According to r2SCAN, Y2Re4SiGeC2 [Amm2] (remark: doubtful: the cell and its end members may not have kept one structure) has an enthalpy of mixing ΔH_mix from the Cmcm end members YRe2SiC and YRe2GeC of -1.243 meV per atom.